With PET-OMat-S (machine-learned potential), we obtain for FeSi-type RuSi [#198] (at a pressure of 1.5 GPa) a lowest optical phonon at the zone centre (negative if imaginary) of 130.4 cm⁻¹.
With DFT (r2SCAN), we obtain for marcasite-type OsP$_2$ ([010] axis strained by +1.6%, remaining dimensions unchanged) a lowest optical phonon at the zone centre (negative if imaginary) of 154.5 cm⁻¹.